optB86b-vdW gives Nb$_3$Ru$_5$Co$_4$ (space group #47) an electronic density of states near the Fermi level (within about 0.4 eV) of 1.097 states/eV per atom. r2SCAN gives MnGaGe (space group #129) (non-spin-polarized) an electronic density of states near the Fermi level (within about 0.4 eV) of 0.773 states/eV per atom. TASK gives Pb$_3$ZrTiRuO$_9$ (space group #38) (+2.4% biaxial strain parallel to (100)) an electronic density of states near the Fermi level (within about 0.4 eV) of 0.111 states/eV per atom, a degree of spin polarisation around E$_F$ of -92.52 % and a largest on-site spin moment of 1.481 μ_B. HSE06 predicts that La$_2$Co$_2$PbGe$_3$Si$_2$ (space group #8) has an electronic density of states near the Fermi level (within about 0.4 eV) of 0.277 states/eV per atom. r2SCAN gives PuRu2Si2 (space group Fmmm) (+3.6% biaxial strain in the (001) plane, other dimensions held) (remark: not the ground state) an electronic density of states near the Fermi level (within about 0.4 eV) of 0.683 states/eV per atom, a largest on-site spin moment of 4.986 μ_B, an elastic strain energy of 48.92 meV atom⁻¹ and a mean in-plane stress (negative in compression) of 12.26 GPa. r2SCAN gives Mn$_2$Rh$_5$Cu (space group #139) (remark: not the ground state) an electronic density of states near the Fermi level (within about 0.4 eV) of 1.050 states/eV per atom, a degree of spin polarisation around E$_F$ of -6.18 % and a largest on-site spin moment of 3.651 μ_B. LDA predicts that W$_2$Pb$_2$S$_5$Se$_3$ (space group #156) (2 GPa) has an electronic density of states near the Fermi level (within about 0.4 eV) of 0.443 states/eV per atom. MS2 gives MoSn$_3$S$_7$Te (space group #156) an electronic density of states near the Fermi level (within about 0.4 eV) of 0.379 states/eV per atom. MS-PBEl predicts that CrFeB$_4$ (space group #191) has an electronic density of states near the Fermi level (within about 0.4 eV) of 0.426 states/eV per atom, a degree of spin polarisation around E$_F$ of -8.26 % and a largest on-site spin moment of 2.100 μ_B. PBEsol predicts that CoCu3 (space group Cmcm) (spins up-up-down-down) has an electronic density of states near the Fermi level (within about 0.4 eV) of 0.930 states/eV per atom, a largest on-site spin moment of 1.284 μ_B and an E − E(parallel-spin start) of 118.5 meV per Co atom. r2SCAN+rVV10 predicts that Ba$_2$NiO$_3$F (space group #129) has an electronic density of states near the Fermi level (within about 0.4 eV) of 0.344 states/eV per atom, a degree of spin polarisation around E$_F$ of 36.84 % and a largest on-site spin moment of 0.962 μ_B. rev-vdW-DF2 predicts that TaWMo$_2$Se$_8$ (space group #187) (-3% biaxial strain parallel to (0001)) has an electronic density of states near the Fermi level (within about 0.4 eV) of 0.283 states/eV per atom, an elastic strain energy of 26.81 meV atom⁻¹ and a mean in-plane stress (negative in compression) of -7.051 GPa. AM05 gives Fe$_{12}$Mn$_3$Ni (space group #221) an electronic density of states near the Fermi level (within about 0.4 eV) of 1.401 states/eV per atom, a degree of spin polarisation around E$_F$ of 8.15 % and a largest on-site spin moment of 2.725 μ_B. WC gives TaNb$_2$Co$_2$Al$_7$ (space group #8) an electronic density of states near the Fermi level (within about 0.4 eV) of 0.666 states/eV per atom. rev-vdW-DF2 predicts that 4Hb-TaSe$_2$ (-2.4% biaxial strain parallel to (10$\bar{1}$0)) has an electronic density of states near the Fermi level (within about 0.4 eV) of 0.543 states/eV per atom, an elastic strain energy of 8.762 meV atom⁻¹ and a mean in-plane stress (negative in compression) of -2.846 GPa. PBEsol gives Hf$_2$ZrNbO$_8$ (space group #12) an electronic density of states near the Fermi level (within about 0.4 eV) of 0.431 states/eV per atom. HSE06 predicts that In4B2P5Sb (space group P3m1) (remark: doubtful) has an electronic density of states near the Fermi level (within about 0.4 eV) of 0.083 states/eV per atom. SCAN gives Au$_3$InSb$_2$ (space group #63) (+1% strain applied along the [100] axis) an electronic density of states near the Fermi level (within about 0.4 eV) of 0.345 states/eV per atom, an elastic strain energy of 0.358 meV atom⁻¹ and a σ$_{uniaxial}$ (tensile > 0) of 0.200 GPa. OFR2 gives Ag$_3$TeSe$_4$ (space group #65) (+1% strain applied along the [001] axis) (remark: doubtful) an electronic density of states near the Fermi level (within about 0.4 eV) of 0.470 states/eV per atom. vdW-DF2 predicts that TiAl$_2$ (space group #141) (+1% biaxial strain parallel to (001)) has an electronic density of states near the Fermi level (within about 0.4 eV) of 0.466 states/eV per atom. PBEsol gives Sc6Zr3SO2 (space group C2/m) (+4.5% shear strain between [001] and [010]) an electronic density of states near the Fermi level (within about 0.4 eV) of 0.953 states/eV per atom, an elastic strain energy of 4.470 meV atom⁻¹ and a shear stress σ$_s$ of 1.744 GPa. OFR2 gives Mg$_6$Pd$_8$SbAs (space group #10) an electronic density of states near the Fermi level (within about 0.4 eV) of 0.343 states/eV per atom. LDA gives Nb$_2$TaIrO$_8$ (space group #44) an electronic density of states near the Fermi level (within about 0.4 eV) of 0.372 states/eV per atom. r2SCAN+D3(BJ) gives Ti$_4$GeSe$_{10}$ (space group #164) an electronic density of states near the Fermi level (within about 0.4 eV) of 0.267 states/eV per atom. BEEF-vdW predicts that Ni$_3$Sn$_2$Sb (space group #63) has an electronic density of states near the Fermi level (within about 0.4 eV) of 0.518 states/eV per atom. PBEsol predicts that Ba$_4$Rh$_2$AgAuN$_2$ (space group #123) (P4/mmm chemical order, 0% hetero-pairs) has an electronic density of states near the Fermi level (within about 0.4 eV) of 0.406 states/eV per atom and a relative energy E$_{rel}$ (reference: I4/mmm ordering) of -1.224 meV atom⁻¹. PBEsol gives Zr$_4$Pt$_7$Ge$_6$ (space group #229) (5 GPa) an electronic density of states near the Fermi level (within about 0.4 eV) of 0.719 states/eV per atom. r2SCAN gives In$_4$Hf$_3$PbTe$_4$ (space group #6) an electronic density of states near the Fermi level (within about 0.4 eV) of 0.451 states/eV per atom. PBEsol gives Pd$_5$PtSn$_8$ (space group #10) ([001], [010] shear strain component = +2.4%) an electronic density of states near the Fermi level (within about 0.4 eV) of 0.355 states/eV per atom, an elastic strain energy of 1.577 meV atom⁻¹ and a shear stress σ$_s$ of 1.029 GPa. TM gives Nb4GaS8 (space group F-43m) (at 2 GPa) an electronic density of states near the Fermi level (within about 0.4 eV) of 0.489 states/eV per atom. PBEsol predicts that NbRh (space group #51) has an electronic density of states near the Fermi level (within about 0.4 eV) of 0.886 states/eV per atom. OFR2 predicts that Cr3NiN (space group P-4m2) has an electronic density of states near the Fermi level (within about 0.4 eV) of 1.195 states/eV per atom.